Simulation summary

- TaWMo$_{14}$ in No. 123, V$_\text{Mo}^{×}$ (site 1 of 5), 32-atom cell, from the pure elements: PBEsol defect formation energy 3.45 eV
- K$_8$Na$_3$Tl$_{13}$ in No. 166, Na$_\text{Tl}^{×}$ (next to 4 K, 2 Na and 6 Tl), 24-atom cell, from the pure elements: WC (remark: doubtful: it includes the strain energy of another functional's geometry) defect formation energy 0.48 eV
- Ga$_8$Te$_2$Se$_3$S$_3$ in No. 1, V$_\text{Te}^{×}$ (site 2 of 2), 32-atom cell, from the pure elements: r2SCAN+D4 (remark: doubtful: it includes the strain energy of another functional's geometry) defect formation energy 1.85 eV
- In$_4$GaAlAs$_6$ in No. 6, Al$_\text{i}^{×}$, 24-atom cell, from the pure elements: PBEsol+D3 (remark: doubtful: it includes the strain energy of another functional's geometry) defect formation energy 1.67 eV
- SrZnB$_2$O$_5$ in No. 5, V$_\text{O}^{×}$ (site 3 of 3), 27-atom cell, from the pure elements: HSE06 (remark: doubtful: it includes the strain energy of another functional's geometry) defect formation energy 5.28 eV
- Sc3O in P6322, neutral Sc vacancy, 24-atom cell, O-rich: LDA (remark: doubtful: it includes the strain energy of another functional's geometry) defect formation energy 0.15 eV
- Sc$_6$GeAs$_2$Te$_3$ in No. 2, V$_\text{Te}^{×}$ (site 1 of 2), 36-atom cell, from the pure elements: r2SCAN+SOC (remark: doubtful: it includes the strain energy of another functional's geometry) defect formation energy 3.76 eV
- B$_6$P$_2$AsSb$_3$ in No. 156, V$_\text{Sb}^{×}$ (site 1 of 3), 48-atom cell, from the pure elements: PBEsol defect formation energy 4.66 eV
- B$_4$PAs$_2$Sb in No. 160, Sb$_\text{P}^{×}$, 32-atom cell, from the pure elements: PBEsol defect formation energy 1.56 eV
- Fe$_2$Pd in No. 227, Fe$_\text{Pd}^{×}$, 24-atom cell, Pd-rich: r²SCAN defect formation energy 0.92 eV
- Sb$_2$STe$_2$, V$_\text{S}^{×}$ (6-fold site) in a sheet, 40-atom cell, from the pure elements: LDA (remark: doubtful: it includes the strain energy of another functional's geometry) defect formation energy 2.09 eV
- Ti$_2$CSb in No. 166, O$_\text{i}^{×}$, 28-atom cell, from the pure elements: r²SCAN defect formation energy -2.38 eV
- Pt$_2$Al in No. 139, V$_\text{Al}^{×}$, 27-atom cell, Al-rich: HSE06 (remark: doubtful: it includes the strain energy of another functional's geometry) defect formation energy 3.02 eV
- Y4RuNi3 in P4/mmm, neutral Ni vacancy (site 1 of 2), 32-atom cell, from the pure elements: PBEsol defect formation energy 0.93 eV
- Zn$_6$S$_5$Se in No. 6, V$_\text{S}^{×}$ (site 4 of 5), 24-atom cell, from the pure elements: mBEEF (remark: doubtful: it includes the strain energy of another functional's geometry) defect formation energy 4.15 eV
- Ti$_3$Ir$_2$Si$_3$ in No. 63, V$_\text{Ti}^{×}$ (10-fold site), 48-atom cell, from the pure elements: PET-OMat-S (machine-learned potential) defect formation energy 3.10 eV
- Hg$_3$ZnS$_4$ in No. 215, V$_\text{Hg}^{×}$, 32-atom cell, from the pure elements: PBEsol defect formation energy 2.43 eV
- Sc$_3$SnN$_2$ in No. 194, Sc$_\text{Sn}^{×}$, 36-atom cell, from the pure elements: r2SCAN+SOC defect formation energy 1.81 eV
- Ca4LaSe5 in I4/mmm, neutral Se vacancy (next to 6 Ca), 30-atom cell, from the pure elements: r²SCAN defect formation energy 5.17 eV
- Sr$_2$Rh$_3$PdGe$_4$ in No. 115, Ge$_\text{i}^{×}$, 30-atom cell, from the pure elements: PET-OMAD-S (machine-learned potential) defect formation energy 1.92 eV
- Ga$_7$AlSb$_8$ in No. 25, Al$_\text{Ga}^{×}$ (site 3 of 5), 32-atom cell, from the pure elements: PBEsol defect formation energy 0.02 eV
- Pt3Pd3Ge2Si in P3, neutral Ge vacancy (3-fold site), 27-atom cell, from the pure elements: PET-OMat-S (machine-learned potential) defect formation energy 2.16 eV
- Mg$_3$YCu$_8$ in No. 1, Mg$_\text{Cu}^{×}$ (site 1 of 4), 36-atom cell, from the pure elements: optB88-vdW (remark: doubtful: it includes the strain energy of another functional's geometry) defect formation energy 0.78 eV
- Hf$_3$S$_4$Se$_2$ in No. 157, V$_\text{S}^{×}$ (site 1 of 2), 27-atom cell, from the pure elements: LDA (remark: doubtful: it includes the strain energy of another functional's geometry) defect formation energy 3.77 eV
- Ga$_3$AlN$_2$P$_2$ in No. 1, V$_\text{Al}^{×}$ (4-fold site), 32-atom cell, from the pure elements: vdW-DF2 defect formation energy 3.00 eV
- 211 MAX phase vanadium aluminum carbide, N$_\text{i}^{×}$, 32-atom cell, from the pure elements: PET-OMAD-S (machine-learned potential) defect formation energy -0.39 eV
- Ba$_7$Sb$_4$O in No. 12, V$_\text{Sb}^{×}$ (7-fold site), 36-atom cell, from the pure elements: HSE06 (remark: doubtful: it includes the strain energy of another functional's geometry) defect formation energy 3.36 eV
- Ga$_5$Al$_2$As$_4$Sb$_3$ in No. 1, Sb$_\text{Al}^{×}$ (next to 3 As and 1 Sb), 42-atom cell, from the pure elements: PBEsol defect formation energy 1.95 eV
- Mg$_6$InAl in No. 123, V$_\text{Mg}^{×}$ (next to 4 Al and 8 Mg), 32-atom cell, from the pure elements: PET-OMAD-S (machine-learned potential) defect formation energy 0.72 eV
- Pb3CdSn2Te6 in Pm, neutral O interstitial, 24-atom cell, from the pure elements: MACE-MPA-0 (machine-learned potential) defect formation energy -0.88 eV
- YZrZn$_4$ in No. 216, V$_\text{Zn}^{×}$, 24-atom cell, from the pure elements: PBEsol defect formation energy 1.73 eV
- WMo$_2$VTe$_8$ in No. 156, v$_\text{Te}^{×}$ (site 4 of 8), 36-atom cell, from the pure elements: r²SCAN (remark: doubtful: it includes the strain energy of another functional's geometry) defect formation energy 1.78 eV